Simulation summary

single Co adatom on In-substituted Al(111) (In in 1/4 of the top layer) by r2SCAN+rVV10 (remark: this method missed its lab check on metal adatoms; functionals disagree on its spin; the added element's arrangement is assumed; one such structure, met by chance) => free-atom-referenced adsorption energy once the atom has entered or restructured the surface -5.192 eV